Calculated properties

Calculations on YZnSi (P63/mmc) with r²SCAN+rVV10 yield a share of sunlight that a flat surface absorbs of 53 %, a plasmonic quality −ε1/ε2 at 633 nm of 0.00, a reflectance at 633 nm of 48 %, a transmittance of daylight through a film 10 nm thick of 26 % and a contrast of the reflectance between polarisations at 633 nm of 13 points.

With r²SCAN, from the optical spectrum, we obtain for MgPd2Si (Fm-3m) a plasma energy of the free electrons of 7.50 eV.

Calculations on LiTiOF₃ (P1) with r²SCAN+D4 yield a net moment of 0.00 μB per atom.

With r²SCAN, we obtain for CeCoPt4Si (P4/mmm) a computed band gap of 0.00 eV.

Calculations on Heusler Li₂CaSn with r²SCAN yield a density of 3.46 g/cm³, an energy above competing phases of -43 meV/atom, a cohesive energy of 2.70 eV/atom and a states at Fermi level of 0.02 per eV per atom.

With r²SCAN, we obtain for lanthanum gallium germanide (LaGaGe₇) (Amm2) a net moment of 0.00 μB per atom.

With DD-r²SCANH with spin-orbit coupling, we obtain for thallium nickel sulfide (TlNi₂S₃) (R3̄m) an excess of the least direct gap over the band gap by DD-r2SCANH of 0.13 eV.

Calculations on ytterbium nickel zinc silicide (YbNiZnSi₂) (I4̄m2) with r²SCAN yield a resistivity at 300 K of a square wire 8 nm wide in r2SCAN of 22.0 μΩ cm.